DFT results

Q: What does GGA-PBE give for a 2D sheet of ordered MoS0.5Se1.5 (in-plane ε_xx = ε_yy = +1.5%) (remark: doubtful)?
A: The conduction band minimum below the vacuum level is 4.38 eV.

Q: What does HSE06@PBE give for a sheet of GeSb2Se4 (-0.75% biaxial strain in its plane) (remark: doubtful)?
A: The conduction band minimum below the vacuum level is 4.48 eV.